Simulation summary

At the r²SCAN level, YInSc₂N₄ in Cm, no. 8 shows a me* of 0.42 m_0.
At the PBEsol level, AgSbO₂ in C2/c, no. 15 shows a me* of 0.70 m_0.